DFT results

formula; symmetry; system; functional; result
Cr2SbAsO6; P-3; -; DFT (r2SCAN); "crystallographic density Dx 4.54 g/cc; energy relative to the most stable decomposition products 1 meV per atom; cohesive energy Ec 4.84 eV atom⁻¹"
TiNbN3; R-3; -; DFT (r2SCAN); magnetic moment 0.0 μB per atom
LuIr2; P63/mmc; -; DFT (PBE); magnetic moment 0.0 μB per atom
RbC8I; Pm; -; rev-vdW-DF2; magnetic moment 0.0 μB per atom
K2CdZnF6; Fm-3m; -; DFT (r2SCAN); magnetic moment 0.0 μB per atom
Rb3ZnP2H; Cm; start: HSE06; G0W0@HSE06; "lowest direct HSE06+G0W0 bandgap 2.95 eV; Eg^dir − Eg (HSE06+G0W0) 0.16 eV"
Rb2NiAs2; Pnma; -; DFT (r2SCAN); magnetic moment 0.0 μB per atom
CsLuF4; P63/mmc; -; hybrid DFT (HSE06); ΔHf -3.7 eV atom⁻¹
Rb2PdAu2(CN)4; C2/c; -; r2SCANh; magnetic moment 0.0 μB per atom
Cr2VF6; P21/c; -; r2SCAN+U; V/N 13 Å3/atom
Ra2PdTeO6; C2/m; -; DFT (r2SCAN); "maximum local moment m_max 1.20 μ_B; net magnetization 0.00 T; energy change from FM to the most stable non-FM ordering -21 meV per magnetic atom"
Li5BiI2; P3m1; -; r2SCAN+rVV10; calculated Eg (direct) 1.98 eV
Y4Rh4Si7; Cm; -; DFT (r2SCAN); V/N 18 Å3/atom
TlBCl4; P-1; compare: structure; PBEsol against the same structure; E − E_ref (PBEsol, ref: lower-energy structure in the trial report) 74 meV per atom
CdBr2; P63mc; -; r2SCAN+rVV10; V/N 29 Å3/atom
MgMn19O20; I-4; -; r2SCAN+U; ΔHf -2.0 eV atom⁻¹